| crystal | system | method | remark | bond distance of the new Si–H bond in the final state [Å] |
|---|---|---|---|---|
| 2×1-reconstructed Si<sub>0.5</sub>Ge<sub>0.5</sub>(100) surface, one Cl per dimer atom | etch step H(g) → H (on its neighbour Si), with the surface's Si-Si parted (the first reaction of H• near the Si-Si back bond of (*GeCl)(*Si)2SiCl), near the site: one Si atom starts bonded to Si at 2.36, Si at 2.36, Si at 2.39, Ge at 2.41 Å, 1.22 nm² cell | r2SCAN+rVV10 | one random arrangement of the alloy | 1.51 |